Compound & Space group & Theory & Result \\
\hline
Ca$_2$AgZnN (calcium silver zinc nitride) & P2$_1$/m & r2SCAN & stiffness matrix element C$_{44}$ 35.4 GPa; stiffness matrix element C$_{55}$ 28.3 GPa; stiffness matrix element C$_{66}$ 21.9 GPa; stiffness matrix element C$_{15}$ 3.3 GPa; stiffness matrix element C$_{25}$ -11.1 GPa; stiffness matrix element C$_{35}$ 19.2 GPa \\
NbW6Mo & P4/mmm & r2SCAN & stiffness matrix element C$_{11}$ 476 GPa; stiffness matrix element C$_{12}$ 222 GPa; stiffness matrix element C$_{13}$ 186 GPa; stiffness matrix element C$_{33}$ 511 GPa; stiffness matrix element C$_{44}$ 128 GPa; stiffness matrix element C$_{66}$ 166 GPa \\